ordered Ga₀.₂₅Al₀.₇₅N (P4̄3m), N vacancy (V_N)
functional: r2SCAN with HSE06 band edges
number of unpaired electrons in the +3 charge state: 0.00
number of unpaired electrons in the +2 charge state: 1
number of unpaired electrons in the +1 charge state: 0.00
number of unpaired electrons in the 0 charge state: 1
number of unpaired electrons in the -1 charge state: 0.00

Y3CuO6 (P-1), interstitial Y
functional: r2SCAN with HSE06 band edges
remark: further charges may be stable
number of unpaired electrons in the +3 charge state: 0.00
number of unpaired electrons in the +2 charge state: 1
number of unpaired electrons in the +1 charge state: 0.00

dmitryivanovite (CaAl₂O₄), Li-for-Ca substitution (Li_Ca), Wyckoff 4e, x = 0.47, y = 0.24, z = 0.15
functional: r2SCAN with HSE06 band edges
number of unpaired electrons in the 0 charge state: 1
number of unpaired electrons in the -1 charge state: 0.00

stannite Cu₂ZnSiS₄, Al-for-Zn substitution (Al_Zn)
functional: r2SCAN with HSE06 band edges
number of unpaired electrons in the +1 charge state: 0.00
number of unpaired electrons in the 0 charge state: 1
number of unpaired electrons in the -1 charge state: 0.00

MgGeTeO6 (P-31c), Sb on Ge's site
functional: r2SCAN with HSE06 band edges
remark: further charges may be stable
number of unpaired electrons in the +1 charge state: 0.00
number of unpaired electrons in the 0 charge state: 1

SrS₂ (I4/mcm), As-for-S substitution (As_S)
functional: r2SCAN with HSE06 band edges
number of unpaired electrons in the 0 charge state: 1
number of unpaired electrons in the -1 charge state: 0.00

ZnBr₂ (I4₁/acd), Mn-for-Zn substitution (Mn_Zn)
functional: r2SCAN+rVV10 with HSE06 band edges
remark: further charges may be stable
number of unpaired electrons in the +1 charge state: 4
number of unpaired electrons in the 0 charge state: 5
number of unpaired electrons in the -2 charge state: 5

NaCaSiO₃(OH) (P2₁), Si self-interstitial (Siᵢ)
functional: r2SCAN with HSE06 band edges
number of unpaired electrons in the +4 charge state: 0.00
number of unpaired electrons in the +2 charge state: 0.00
number of unpaired electrons in the 0 charge state: 0.00
number of unpaired electrons in the -1 charge state: 1
number of unpaired electrons in the -2 charge state: 0.00

Y₃ScO₆ (Ia3̄), Ni-for-Sc substitution (Ni_Sc)
functional: r2SCAN with HSE06 band edges
number of unpaired electrons in the +1 charge state: 0.00
number of unpaired electrons in the 0 charge state: 1
number of unpaired electrons in the -1 charge state: 2
number of unpaired electrons in the -2 charge state: 1
number of unpaired electrons in the -3 charge state: 0.00

HgCd₂Te₃ (Cmc2₁), Cd self-interstitial (Cdᵢ)
functional: r2SCAN+rVV10 with HSE06 band edges
remark: further charges may be stable
number of unpaired electrons in the +2 charge state: 0.00
number of unpaired electrons in the +1 charge state: 1

α-HfMo₂O₈, Nb-for-Hf substitution (Nb_Hf), crystallographic site 4f, x/a = 1/3, y/b = 2/3, z/c = 0.03
functional: r2SCAN+rVV10 with HSE06 band edges
number of unpaired electrons in the +1 charge state: 0.00
number of unpaired electrons in the 0 charge state: 1
number of unpaired electrons in the -1 charge state: 2

ordered Mg₀.₂₅Cd₀.₅Zn₀.₂₅O (Imma), Mg vacancy (V_Mg)
functional: r2SCAN with HSE06 band edges
number of unpaired electrons in the -1 charge state: 1
number of unpaired electrons in the -2 charge state: 0.00